Simulation summary

m-HfO2(-111) (bare, then O exchanged for 2 Br, 3.1/nm²), recoil ejection of HfBr2 from the surface, HfBr2 (bridging ligands included) given a 30.62 eV kick normal to and out of the surface, 4 Hf-O and 3 Br-Hf bonds to the surface, Hf lying 2.50 Å below the top atom, 1.31 nm² lateral cell, 0 K, one MD run / r²SCAN molecular dynamics / HfBr3O exit angle relative to the normal as it clears the surface: 40 deg / tangential translational energy of the HfBr3O fragment as it breaks free of the surface: 2.35 eV / rovibrational kinetic energy of HfBr3O as it clears the surface: 2.10 eV / slab kinetic energy as HfBr3O clears the surface: 5.27 eV / maximum substrate atom displacement at the moment of HfBr3O escape: 1.92 Å